Relaxed structures from a DFT study of the etch step (*O)SiF3 + CH3F(g) → *OCH3 + SiF4(g) (CH3F breaking the last Si-O back bond; once the site has reacted with 1 HF) on α-quartz SiO2(0001) with 9.7 geminal silanols per nm²

They can include metastable forms, forms that only their symmetry keeps from distorting, and reference structures, such as a clean host or a free molecule. Many lattices were held, and may come from another functional. Learned potentials proposed many of the starting structures, and made any amorphous part.

A slab (1 C, 4 F, 30 H, 82 O and 35 Si atoms), relaxed in r2SCAN+rVV10 with the first 56 atoms held:
152
Lattice="12.8783 0 0 -6.4392 11.153 0 0 0 27.5" pbc="T T F"
O 4.898 0.035 6
H 0.004 0.703 6.009
O 0.299 1.628 6
H 8.283 2.296 6.009
O 8.578 3.221 6
H 3.683 3.89 6.009
O 3.978 4.815 6
H -0.916 5.483 6.009
O -0.621 6.408 6
H 7.363 7.076 6.009
O 7.658 8.001 6
H 2.764 8.669 6.009
O 3.058 9.595 6
H -1.836 10.263 6.009
H 6.634 0.006 6.192
H 2.035 1.599 6.192
H 10.314 3.192 6.192
H 5.714 4.786 6.192
H 1.115 6.379 6.192
H -3.484 7.972 6.192
H 4.794 9.565 6.192
O 7.541 0.274 6.441
O 2.942 1.867 6.441
O -1.658 3.46 6.441
O 6.621 5.053 6.441
O 2.022 6.647 6.441
O -2.578 8.24 6.441
O 5.701 9.833 6.441
Si 4.106 0.968 7.098
Si -0.493 2.562 7.098
Si 7.786 4.155 7.098
Si 3.187 5.748 7.098
Si -1.413 7.341 7.098
Si 6.866 8.935 7.098
Si 2.267 10.528 7.098
O 9.677 0.513 7.697
O 5.077 2.107 7.697
O 0.478 3.7 7.697
O 8.757 5.293 7.697
O 4.157 6.887 7.697
O -0.442 8.48 7.697
O -5.042 10.073 7.697
O -0.869 1.538 8.291
O 7.41 3.131 8.291
O 2.81 4.724 8.291
O -1.789 6.317 8.291
O 6.49 7.911 8.291
O 1.891 9.504 8.291
O -2.709 11.097 8.291
Si 10.744 0.739 8.89
Si 6.144 2.333 8.89
Si 1.545 3.926 8.89
Si -3.054 5.519 8.89
Si 5.225 7.113 8.89
Si 0.625 8.706 8.89
Si -3.974 10.299 8.89
O 6.561 0.905 9.51
O 2.041 2.503 9.457
O 10.328 4.123 9.514
O 5.755 5.715 9.471
O 1.073 7.273 9.465
O -3.52 8.884 9.514
O 4.77 10.463 9.49
O 10.095 1.586 10.096
O 5.482 3.195 10.079
O 0.897 4.755 10.116
O 9.115 6.373 10.088
O 4.484 7.925 10.068
O -0.07 9.53 10.092
O -4.643 11.139 10.094
Si 1.807 1.488 10.694
Si 10.099 3.073 10.727
Si 5.493 4.682 10.685
Si 0.859 6.257 10.704
Si -3.741 7.852 10.735
Si 4.389 9.415 10.653
Si -0.156 11.015 10.718
O 4.046 4.93 11.348
O 2.936 9.655 11.29
O 4.848 0.009 11.442
O 0.361 1.688 11.376
O 8.643 3.272 11.396
O -0.571 6.421 11.439
O 7.717 8.145 11.513
O 7.413 0.11 11.845
O 2.961 1.736 11.788
O -1.618 3.293 11.832
O 6.659 4.938 11.775
O 2.049 6.573 11.753
O -2.574 8.045 11.823
O 5.469 9.564 11.858
Si 3.337 5.889 12.432
Si 6.875 9.138 12.435
Si 2.297 10.598 12.448
Si 4.239 1.07 12.52
Si -0.32 2.614 12.526
Si 7.94 4.249 12.473
Si -1.299 7.364 12.533
O 5.405 2.162 12.828
O 9.8 0.573 12.878
O 4.444 7.018 12.895
O 9.033 5.338 12.96
O -0.237 8.478 13.02
O -5.142 10.37 12.989
O 0.771 3.647 13.085
H -5.621 11.14 13.336
O -0.794 1.599 13.713
O 7.469 3.465 13.798
O 2.904 5.12 13.758
O 1.946 9.733 13.773
O 3.848 0.372 13.937
O -1.76 6.579 13.869
O 6.529 8.322 13.982
Si 10.741 0.823 14.181
Si 6.19 2.546 14.207
Si 1.855 3.961 14.305
Si -2.88 5.474 14.272
Si 5.194 7.184 14.31
Si 0.685 8.852 14.296
H 3.313 1.028 14.456
F -3.857 8.512 14.525
O -1.98 4.191 14.682
O 2.721 2.748 14.811
O 6.01 5.92 14.839
O 4.864 10.602 14.809
O 6.97 1.318 14.941
H 10.452 3.393 15.04
H 5.592 5.018 14.998
H -1.149 9.932 14.992
H 4.163 3.174 15.056
O 5.183 3.416 15.132
O 1.417 7.623 15.059
H 4.3 9.881 15.124
H 6.558 0.478 15.204
H 8.922 1.645 15.2
O 9.893 1.748 15.226
H 1.086 6.704 15.181
Si 7.66 8.832 15.208
H 3.285 7.778 15.313
O -0.241 9.77 15.292
H -0.001 4.603 15.357
O 0.936 4.853 15.364
H 8.115 5.778 15.439
O 4.25 7.961 15.364
O 9.068 5.919 15.528
F -5.405 10.31 15.63
F 7.242 7.908 16.39
F -3.338 9.307 16.964
H -2.942 7.333 17.24
H -1.525 8.444 17.252
C -2.558 8.297 17.57
H -2.654 8.415 18.649

A slab (1 C, 4 F, 30 H, 82 O and 35 Si atoms), relaxed in r2SCAN+rVV10 with the first 56 atoms held:
152
Lattice="12.8783 0 0 -6.4392 11.153 0 0 0 27.5" pbc="T T F"
O 4.898 0.035 6
H 0.004 0.703 6.009
O 0.299 1.628 6
H 8.283 2.296 6.009
O 8.578 3.221 6
H 3.683 3.89 6.009
O 3.978 4.815 6
H -0.916 5.483 6.009
O -0.621 6.408 6
H 7.363 7.076 6.009
O 7.658 8.001 6
H 2.764 8.669 6.009
O 3.058 9.595 6
H -1.836 10.263 6.009
H 6.634 0.006 6.192
H 2.035 1.599 6.192
H 10.314 3.192 6.192
H 5.714 4.786 6.192
H 1.115 6.379 6.192
H -3.484 7.972 6.192
H 4.794 9.565 6.192
O 7.541 0.274 6.441
O 2.942 1.867 6.441
O -1.658 3.46 6.441
O 6.621 5.053 6.441
O 2.022 6.647 6.441
O -2.578 8.24 6.441
O 5.701 9.833 6.441
Si 4.106 0.968 7.098
Si -0.493 2.562 7.098
Si 7.786 4.155 7.098
Si 3.187 5.748 7.098
Si -1.413 7.341 7.098
Si 6.866 8.935 7.098
Si 2.267 10.528 7.098
O 9.677 0.513 7.697
O 5.077 2.107 7.697
O 0.478 3.7 7.697
O 8.757 5.293 7.697
O 4.157 6.887 7.697
O -0.442 8.48 7.697
O -5.042 10.073 7.697
O -0.869 1.538 8.291
O 7.41 3.131 8.291
O 2.81 4.724 8.291
O -1.789 6.317 8.291
O 6.49 7.911 8.291
O 1.891 9.504 8.291
O -2.709 11.097 8.291
Si 10.744 0.739 8.89
Si 6.144 2.333 8.89
Si 1.545 3.926 8.89
Si -3.054 5.519 8.89
Si 5.225 7.113 8.89
Si 0.625 8.706 8.89
Si -3.974 10.299 8.89
O 6.625 0.904 9.45
O 2.067 2.538 9.543
O 10.323 4.114 9.496
O 5.717 5.705 9.484
O 1.074 7.28 9.482
O -3.537 8.883 9.517
O 4.796 10.472 9.489
O 1.786 0.003 10.078
O 10.068 1.581 10.082
O 5.483 3.174 10.099
O 0.869 4.765 10.097
O 9.12 6.372 10.092
O 4.469 7.927 10.057
O -0.072 9.538 10.08
Si 4.378 9.42 10.639
Si 1.793 1.476 10.741
Si 10.042 3.069 10.698
Si 5.463 4.668 10.698
Si 0.831 6.258 10.708
Si -3.748 7.854 10.743
Si -0.148 11.039 10.661
O 2.912 9.7 11.223
O 4.824 0.114 11.271
O 8.581 3.288 11.34
O 0.313 1.699 11.365
O 4.02 4.889 11.39
O -0.595 6.416 11.446
O 7.707 8.134 11.523
O 7.377 0.139 11.828
O -1.704 3.287 11.834
O 6.615 4.943 11.795
O 2.023 6.535 11.772
O -2.571 8.068 11.813
O 5.431 9.524 11.868
O 2.861 1.62 11.95
Si 6.854 9.128 12.442
Si 2.281 10.627 12.402
Si 4.213 0.93 12.543
Si -0.408 2.602 12.495
Si 7.902 4.235 12.46
Si 3.311 5.869 12.453
Si -1.291 7.402 12.538
O 9.786 0.621 12.808
O 4.411 6.978 12.941
O -5.184 10.412 12.899
O 5.283 2.08 12.978
O 0.66 3.68 13.045
O 8.994 5.319 12.956
O -0.193 8.468 12.999
H 0.745 -0.001 13.258
O -0.842 1.626 13.728
O 1.977 9.759 13.717
O 7.445 3.405 13.757
O 2.827 5.076 13.78
O -2.534 11.148 13.817
O -1.804 6.611 13.86
O 6.5 8.369 13.991
Si 10.656 0.861 14.158
Si 6.215 2.465 14.256
Si 1.59 4.156 14.284
Si -2.937 5.527 14.265
Si 5.194 7.233 14.331
Si 0.605 9.06 14.309
H -1.761 10.699 14.256
F -3.937 8.543 14.471
O -2.033 4.255 14.725
O 6.051 5.981 14.846
O 4.741 10.647 14.821
O 6.94 1.271 15.034
O 2.395 2.931 15.006
H 10.391 3.442 15.046
H 5.663 5.078 15.016
H 6.579 0.28 15.108
H 4.157 9.929 15.099
O -0.329 10.085 15.063
H 8.832 1.66 15.196
O 9.802 1.817 15.166
H 4.351 3.256 15.239
O 5.301 3.464 15.203
H -0.3 4.798 15.221
O 1.314 7.836 15.161
H 1.935 2.15 15.326
O 0.651 5.022 15.292
H 0.89 6.971 15.285
H 3.238 7.843 15.291
Si 7.655 8.905 15.278
H 8.044 5.88 15.399
O 4.212 7.96 15.381
O 9.001 5.998 15.505
F -5.573 10.404 15.513
H -1.835 9.143 16.301
F 7.072 7.975 16.39
H -2.726 7.642 16.827
F -3.82 9.368 16.777
C -2.549 8.701 16.997
H -2.301 8.919 18.033

A slab (1 C, 4 F, 30 H, 82 O and 35 Si atoms), relaxed in r2SCAN+rVV10 with the first 56 atoms held:
152
Lattice="12.8783 0 0 -6.4392 11.153 0 0 0 27.5" pbc="T T F"
O 4.898 0.035 6
H 0.004 0.703 6.009
O 0.299 1.628 6
H 8.283 2.296 6.009
O 8.578 3.221 6
H 3.683 3.89 6.009
O 3.978 4.815 6
H -0.916 5.483 6.009
O -0.621 6.408 6
H 7.363 7.076 6.009
O 7.658 8.001 6
H 2.764 8.669 6.009
O 3.058 9.595 6
H -1.836 10.263 6.009
H 6.634 0.006 6.192
H 2.035 1.599 6.192
H 10.314 3.192 6.192
H 5.714 4.786 6.192
H 1.115 6.379 6.192
H -3.484 7.972 6.192
H 4.794 9.565 6.192
O 7.541 0.274 6.441
O 2.942 1.867 6.441
O -1.658 3.46 6.441
O 6.621 5.053 6.441
O 2.022 6.647 6.441
O -2.578 8.24 6.441
O 5.701 9.833 6.441
Si 4.106 0.968 7.098
Si -0.493 2.562 7.098
Si 7.786 4.155 7.098
Si 3.187 5.748 7.098
Si -1.413 7.341 7.098
Si 6.866 8.935 7.098
Si 2.267 10.528 7.098
O 9.677 0.513 7.697
O 5.077 2.107 7.697
O 0.478 3.7 7.697
O 8.757 5.293 7.697
O 4.157 6.887 7.697
O -0.442 8.48 7.697
O -5.042 10.073 7.697
O -0.869 1.538 8.291
O 7.41 3.131 8.291
O 2.81 4.724 8.291
O -1.789 6.317 8.291
O 6.49 7.911 8.291
O 1.891 9.504 8.291
O -2.709 11.097 8.291
Si 10.744 0.739 8.89
Si 6.144 2.333 8.89
Si 1.545 3.926 8.89
Si -3.054 5.519 8.89
Si 5.225 7.113 8.89
Si 0.625 8.706 8.89
Si -3.974 10.299 8.89
O 6.612 0.903 9.456
O 2.075 2.54 9.541
O 10.322 4.116 9.498
O 5.73 5.708 9.475
O 1.082 7.283 9.487
O -3.544 8.874 9.502
O 4.776 10.471 9.505
O 1.806 0.003 10.087
O 10.066 1.583 10.083
O 5.487 3.185 10.091
O 0.864 4.763 10.094
O 9.108 6.367 10.089
O 4.472 7.926 10.062
O -0.075 9.538 10.078
Si 1.82 1.48 10.748
Si 10.047 3.07 10.701
Si 5.477 4.675 10.691
Si 0.825 6.252 10.703
Si -3.769 7.852 10.729
Si 4.376 9.414 10.657
Si -0.165 11.037 10.667
O 4.82 0.099 11.3
O 2.914 9.672 11.271
O 0.328 1.691 11.352
O 8.593 3.29 11.361
O 4.03 4.911 11.37
O -0.615 6.411 11.417
O 7.691 8.139 11.511
O 7.378 0.137 11.823
O -1.689 3.285 11.827
O 6.634 4.963 11.783
O 1.999 6.517 11.792
O -2.597 8.064 11.804
O 5.433 9.529 11.882
O 2.885 1.643 11.956
Si 3.306 5.858 12.448
Si 2.268 10.626 12.418
Si -0.392 2.594 12.481
Si 7.92 4.265 12.46
Si -1.316 7.391 12.504
Si 6.858 9.13 12.453
Si 4.245 0.943 12.587
O 9.775 0.607 12.84
O 5.332 2.165 12.867
O 4.378 6.992 12.944
O -0.215 8.48 12.933
O -5.178 10.41 12.916
O 0.683 3.668 13.026
O 9.026 5.335 12.953
H -5.691 11.141 13.291
O -0.83 1.616 13.709
O 7.446 3.47 13.778
O 2.857 5.031 13.766
O 1.907 9.787 13.752
O 4.059 0.157 13.938
O -1.777 6.623 13.853
O 6.502 8.341 13.989
Si 10.68 0.86 14.166
Si 6.198 2.513 14.189
Si 1.632 4.086 14.271
Si -2.908 5.538 14.271
Si 5.186 7.229 14.321
Si 0.552 9.022 14.254
F -3.936 8.529 14.442
H 2.514 1.988 14.548
H -1.274 10.459 14.512
O -2 4.265 14.722
O 6.007 5.957 14.834
O 4.771 10.651 14.834
O 6.98 1.328 14.968
O 2.335 2.815 15.02
H 10.428 3.453 15.045
H 5.61 5.061 15.002
O -0.453 10.033 15.02
H 6.59 0.431 15.111
H 4.209 9.919 15.118
H 8.869 1.702 15.18
O 9.841 1.827 15.177
H 4.318 3.229 15.231
O 5.269 3.436 15.192
O 1.208 7.851 15.182
H -0.206 4.729 15.292
O 0.742 4.969 15.31
H 0.818 6.966 15.288
H 3.255 7.845 15.304
Si 7.671 8.826 15.299
H 8.081 5.823 15.424
O 4.221 7.984 15.378
O 9.027 6.017 15.502
F -5.553 10.326 15.55
H -2.986 10.745 15.885
F 7.042 7.882 16.374
F -3.837 9.108 16.806
C -3.048 10.327 16.89
H -2.077 10.008 17.257
H -3.578 10.97 17.587

A slab (1 C, 4 F, 30 H, 82 O and 35 Si atoms), relaxed in r2SCAN+rVV10 with the first 56 atoms held:
152
Lattice="12.8783 0 0 -6.4392 11.153 0 0 0 27.5" pbc="T T F"
O 4.898 0.035 6
H 0.004 0.703 6.009
O 0.299 1.628 6
H 8.283 2.296 6.009
O 8.578 3.221 6
H 3.683 3.89 6.009
O 3.978 4.815 6
H -0.916 5.483 6.009
O -0.621 6.408 6
H 7.363 7.076 6.009
O 7.658 8.001 6
H 2.764 8.669 6.009
O 3.058 9.595 6
H -1.836 10.263 6.009
H 6.634 0.006 6.192
H 2.035 1.599 6.192
H 10.314 3.192 6.192
H 5.714 4.786 6.192
H 1.115 6.379 6.192
H -3.484 7.972 6.192
H 4.794 9.565 6.192
O 7.541 0.274 6.441
O 2.942 1.867 6.441
O -1.658 3.46 6.441
O 6.621 5.053 6.441
O 2.022 6.647 6.441
O -2.578 8.24 6.441
O 5.701 9.833 6.441
Si 4.106 0.968 7.098
Si -0.493 2.562 7.098
Si 7.786 4.155 7.098
Si 3.187 5.748 7.098
Si -1.413 7.341 7.098
Si 6.866 8.935 7.098
Si 2.267 10.528 7.098
O 9.677 0.513 7.697
O 5.077 2.107 7.697
O 0.478 3.7 7.697
O 8.757 5.293 7.697
O 4.157 6.887 7.697
O -0.442 8.48 7.697
O -5.042 10.073 7.697
O -0.869 1.538 8.291
O 7.41 3.131 8.291
O 2.81 4.724 8.291
O -1.789 6.317 8.291
O 6.49 7.911 8.291
O 1.891 9.504 8.291
O -2.709 11.097 8.291
Si 10.744 0.739 8.89
Si 6.144 2.333 8.89
Si 1.545 3.926 8.89
Si -3.054 5.519 8.89
Si 5.225 7.113 8.89
Si 0.625 8.706 8.89
Si -3.974 10.299 8.89
O 4.802 10.465 9.45
O 6.571 0.912 9.526
O 2.044 2.516 9.495
O 10.3 4.105 9.492
O 5.73 5.706 9.484
O 1.093 7.294 9.512
O -3.46 8.89 9.474
O 10.058 1.568 10.091
O 5.475 3.181 10.086
O 0.866 4.768 10.096
O 9.146 6.386 10.095
O 4.481 7.926 10.061
O -0.079 9.535 10.091
O -4.649 11.135 10.089
Si 4.428 9.427 10.631
Si 1.744 1.472 10.696
Si 10.012 3.062 10.694
Si 5.448 4.671 10.691
Si 0.846 6.254 10.725
Si -3.736 7.888 10.711
Si -0.154 11.015 10.723
O 2.94 9.709 11.186
O 0.262 1.698 11.292
O 8.548 3.273 11.336
O 3.986 4.87 11.341
O 4.83 0.028 11.429
O 7.732 8.242 11.417
O -0.578 6.464 11.461
O -1.743 3.288 11.834
O 6.582 4.92 11.819
O 1.997 6.479 11.841
O -2.569 8.096 11.817
O 5.474 9.585 11.832
O 7.393 0.084 11.882
O 2.852 1.693 11.862
Si 2.321 10.566 12.406
Si 4.165 1.022 12.523
Si -0.436 2.581 12.451
Si 7.881 4.221 12.467
Si 3.291 5.768 12.488
Si 6.863 9.094 12.487
Si -1.317 7.401 12.553
O 9.8 0.532 12.911
O 5.242 2.174 12.918
O 0.645 3.657 12.972
O 8.982 5.283 12.969
O 4.353 6.847 13.028
O -5.203 10.418 12.952
O -0.275 8.506 13.129
H -5.716 10.959 13.57
O -0.84 1.652 13.711
O 2.85 4.853 13.749
O 2.039 9.6 13.672
O 7.435 3.366 13.765
O 6.519 8.163 13.761
H -2.972 9.511 13.781
O -1.823 6.596 13.855
O 3.781 0.413 13.979
Si 10.751 0.796 14.206
Si 6.177 2.459 14.216
Si 1.586 3.974 14.249
Si -2.995 5.566 14.3
Si 5.323 7.218 14.278
Si 0.83 8.73 14.288
H 2.498 1.894 14.569
C -2.902 10.273 14.555
O -2.116 4.31 14.848
O 6.926 1.179 14.874
O 6.113 5.957 14.924
O 1.546 7.434 14.936
O 4.995 10.652 14.853
O 2.177 2.682 15.035
H 6.522 0.331 15.122
H 10.343 3.469 15.124
H 1.115 6.565 15.119
H 4.59 9.804 15.115
H -3.844 10.304 15.101
H 8.92 1.591 15.204
O 9.884 1.721 15.245
H 5.694 5.109 15.171
H 7.953 6.141 15.232
H -2.085 10.041 15.235
O 5.309 3.335 15.296
H -0.244 4.703 15.281
O 0.716 4.895 15.284
H 3.445 7.782 15.311
H 4.357 3.161 15.352
O 8.909 6.184 15.434
O 4.389 8.022 15.357
O 0.11 9.625 15.469
H 0.42 9.456 16.363
F 7.398 8.335 16.647
F 7.269 6.055 17.838
Si 7.803 7.519 17.918
F -3.527 7.545 18.117
F 7.147 8.207 19.162

A slab (1 C, 4 F, 30 H, 82 O and 35 Si atoms), relaxed in r2SCAN+rVV10 with the first 56 atoms held:
152
Lattice="12.8783 0 0 -6.4392 11.153 0 0 0 27.5" pbc="T T F"
O 4.898 0.035 6
H 0.004 0.703 6.009
O 0.299 1.628 6
H 8.283 2.296 6.009
O 8.578 3.221 6
H 3.683 3.89 6.009
O 3.978 4.815 6
H -0.916 5.483 6.009
O -0.621 6.408 6
H 7.363 7.076 6.009
O 7.658 8.001 6
H 2.764 8.669 6.009
O 3.058 9.595 6
H -1.836 10.263 6.009
H 6.634 0.006 6.192
H 2.035 1.599 6.192
H 10.314 3.192 6.192
H 5.714 4.786 6.192
H 1.115 6.379 6.192
H -3.484 7.972 6.192
H 4.794 9.565 6.192
O 7.541 0.274 6.441
O 2.942 1.867 6.441
O -1.658 3.46 6.441
O 6.621 5.053 6.441
O 2.022 6.647 6.441
O -2.578 8.24 6.441
O 5.701 9.833 6.441
Si 4.106 0.968 7.098
Si -0.493 2.562 7.098
Si 7.786 4.155 7.098
Si 3.187 5.748 7.098
Si -1.413 7.341 7.098
Si 6.866 8.935 7.098
Si 2.267 10.528 7.098
O 9.677 0.513 7.697
O 5.077 2.107 7.697
O 0.478 3.7 7.697
O 8.757 5.293 7.697
O 4.157 6.887 7.697
O -0.442 8.48 7.697
O -5.042 10.073 7.697
O -0.869 1.538 8.291
O 7.41 3.131 8.291
O 2.81 4.724 8.291
O -1.789 6.317 8.291
O 6.49 7.911 8.291
O 1.891 9.504 8.291
O -2.709 11.097 8.291
Si 10.744 0.739 8.89
Si 6.144 2.333 8.89
Si 1.545 3.926 8.89
Si -3.054 5.519 8.89
Si 5.225 7.113 8.89
Si 0.625 8.706 8.89
Si -3.974 10.299 8.89
O 6.626 0.911 9.48
O 2.055 2.523 9.507
O 10.296 4.106 9.501
O 5.708 5.693 9.475
O 1.087 7.29 9.506
O -3.485 8.887 9.482
O 4.8 10.468 9.46
O 10.051 1.568 10.088
O 5.481 3.162 10.104
O 0.856 4.763 10.092
O 9.138 6.384 10.094
O 4.506 7.932 10.076
O -0.069 9.536 10.088
O -4.655 11.138 10.088
Si 4.445 9.434 10.649
Si 1.742 1.474 10.699
Si 9.998 3.06 10.699
Si 5.436 4.663 10.689
Si 0.831 6.25 10.718
Si -3.74 7.88 10.721
Si -0.133 11.031 10.68
O 2.962 9.703 11.225
O 4.83 0.098 11.295
O 0.261 1.701 11.296
O 8.534 3.272 11.342
O 3.974 4.845 11.345
O -0.59 6.454 11.454
O 7.738 8.216 11.463
O -1.759 3.271 11.845
O 6.571 4.93 11.81
O 1.988 6.472 11.828
O -2.564 8.1 11.804
O 5.514 9.619 11.835
O 7.388 0.091 11.865
O 2.827 1.655 11.895
Si 2.308 10.579 12.416
Si 4.145 0.943 12.486
Si -0.445 2.579 12.458
Si 7.856 4.216 12.472
Si 3.274 5.757 12.48
Si 6.86 9.061 12.524
Si -1.331 7.388 12.551
O 9.779 0.556 12.917
O 0.615 3.665 12.991
O 8.957 5.272 12.99
O 4.338 6.837 13.009
O -5.197 10.383 13.048
O 5.197 2.022 13.056
O -0.3 8.496 13.129
H -5.8 11.062 13.395
O -0.825 1.6 13.693
O 2.003 9.642 13.696
O -2.646 11.117 13.728
O 7.376 3.36 13.751
O 2.826 4.863 13.754
O -1.836 6.568 13.842
O 6.467 8.15 13.793
Si 10.736 0.797 14.21
Si 6.172 2.43 14.288
Si 1.541 4.031 14.268
Si -2.986 5.519 14.305
Si 5.263 7.202 14.293
Si 0.777 8.789 14.303
F -3.699 8.779 14.45
O -2.059 4.265 14.785
Si -3.466 10.289 14.804
O 4.925 10.633 14.872
O 6.99 1.231 14.998
O 2.212 2.753 15.022
O 6.034 5.954 14.973
O 1.483 7.491 14.958
H 10.411 3.438 15.116
H 1.043 6.628 15.137
H 4.495 9.776 15.068
H 6.679 0.322 15.201
H 8.933 1.623 15.238
H -0.326 4.758 15.218
H 5.624 5.093 15.19
O 9.903 1.743 15.255
H 4.307 3.147 15.309
O 5.263 3.32 15.322
O 0.636 4.96 15.262
H 3.362 7.8 15.304
O 4.309 8.035 15.332
H 8.024 6.146 15.361
O 0.111 9.775 15.424
O 8.971 6.015 15.529
F -4.687 11.014 15.487
H 1.623 2.256 15.613
H -0.766 9.598 15.792
F -2.47 10.164 16.055
F 0.073 1.971 16.597
H 12.318 0.108 17.083
C -0.199 1.003 17.587
H 0.728 0.807 18.126
H 11.921 1.422 18.248

A slab (1 C, 4 F, 30 H, 82 O and 35 Si atoms), relaxed in r2SCAN+rVV10 with the first 56 atoms held:
152
Lattice="12.8783 0 0 -6.4392 11.153 0 0 0 27.5" pbc="T T F"
O 4.898 0.035 6
H 0.004 0.703 6.009
O 0.299 1.628 6
H 8.283 2.296 6.009
O 8.578 3.221 6
H 3.683 3.89 6.009
O 3.978 4.815 6
H -0.916 5.483 6.009
O -0.621 6.408 6
H 7.363 7.076 6.009
O 7.658 8.001 6
H 2.764 8.669 6.009
O 3.058 9.595 6
H -1.836 10.263 6.009
H 6.634 0.006 6.192
H 2.035 1.599 6.192
H 10.314 3.192 6.192
H 5.714 4.786 6.192
H 1.115 6.379 6.192
H -3.484 7.972 6.192
H 4.794 9.565 6.192
O 7.541 0.274 6.441
O 2.942 1.867 6.441
O -1.658 3.46 6.441
O 6.621 5.053 6.441
O 2.022 6.647 6.441
O -2.578 8.24 6.441
O 5.701 9.833 6.441
Si 4.106 0.968 7.098
Si -0.493 2.562 7.098
Si 7.786 4.155 7.098
Si 3.187 5.748 7.098
Si -1.413 7.341 7.098
Si 6.866 8.935 7.098
Si 2.267 10.528 7.098
O 9.677 0.513 7.697
O 5.077 2.107 7.697
O 0.478 3.7 7.697
O 8.757 5.293 7.697
O 4.157 6.887 7.697
O -0.442 8.48 7.697
O -5.042 10.073 7.697
O -0.869 1.538 8.291
O 7.41 3.131 8.291
O 2.81 4.724 8.291
O -1.789 6.317 8.291
O 6.49 7.911 8.291
O 1.891 9.504 8.291
O -2.709 11.097 8.291
Si 10.744 0.739 8.89
Si 6.144 2.333 8.89
Si 1.545 3.926 8.89
Si -3.054 5.519 8.89
Si 5.225 7.113 8.89
Si 0.625 8.706 8.89
Si -3.974 10.299 8.89
O 6.624 0.911 9.483
O 2.052 2.516 9.495
O 10.299 4.11 9.508
O 5.713 5.696 9.479
O 1.078 7.279 9.486
O -3.491 8.883 9.476
O 4.799 10.47 9.464
O 10.056 1.571 10.089
O 5.476 3.163 10.102
O 0.858 4.753 10.094
O 9.133 6.383 10.092
O 4.519 7.938 10.081
O -0.063 9.535 10.091
O -4.65 11.134 10.095
Si 1.746 1.476 10.695
Si 10.01 3.06 10.707
Si 5.434 4.663 10.69
Si 0.821 6.246 10.702
Si -3.732 7.879 10.718
Si 4.465 9.438 10.661
Si -0.128 11.029 10.684
O 4.839 0.094 11.307
O 0.269 1.695 11.305
O 3.969 4.86 11.337
O 2.989 9.697 11.256
O 8.545 3.269 11.351
O -0.604 6.43 11.43
O 7.759 8.222 11.484
O -1.742 3.268 11.85
O 6.565 4.911 11.818
O 1.975 6.493 11.803
O -2.542 8.099 11.781
O 5.559 9.643 11.828
O 7.398 0.088 11.863
O 2.84 1.668 11.878
Si 2.315 10.58 12.431
Si 4.131 0.927 12.494
Si -0.431 2.572 12.473
Si 7.847 4.193 12.484
Si 3.266 5.792 12.456
Si -1.326 7.368 12.534
Si 6.867 9.042 12.547
O 9.772 0.567 12.931
O 0.636 3.647 13.012
O 8.933 5.253 13.022
O 4.32 6.895 12.959
O 5.182 1.993 13.099
O -0.28 8.464 13.1
O -5.188 10.363 13.136
H -5.802 11.045 13.466
O -0.818 1.587 13.701
O 7.359 3.31 13.744
O 2.828 4.93 13.749
O 1.989 9.654 13.714
O -2.713 11.09 13.704
O -1.832 6.543 13.82
O 6.45 8.129 13.801
Si 10.748 0.779 14.219
Si 6.185 2.366 14.314
Si 1.587 4.027 14.268
Si -2.979 5.506 14.313
Si 5.225 7.193 14.274
F -3.775 8.67 14.251
Si 0.764 8.779 14.297
Si -3.619 10.187 14.665
O -2.059 4.248 14.79
O 4.946 10.593 14.82
O 5.975 5.902 14.9
O 6.989 1.173 15.047
O 2.244 2.728 14.981
O 1.478 7.498 14.973
H 3.2 2.821 15.122
H 10.408 3.426 15.131
H 5.522 5.078 15.144
H 1.054 6.626 15.146
H 4.504 9.771 15.104
H 6.694 0.241 15.185
H -0.286 4.736 15.233
H 8.965 1.575 15.299
O 9.929 1.714 15.283
O 0.672 4.942 15.271
H 3.334 7.779 15.311
O 4.286 7.997 15.341
O 5.233 3.193 15.373
H 8.067 6.198 15.371
O 0.032 9.751 15.392
O 9.002 6.021 15.548
F -4.752 10.874 15.517
H -0.903 9.603 15.617
F -2.569 9.94 15.887
H 5.342 3.002 16.325
H 3.533 1.268 17.255
H 5.146 0.475 17.36
C 4.447 1.157 17.841
F 5.071 2.423 17.931
H 4.22 0.832 18.855
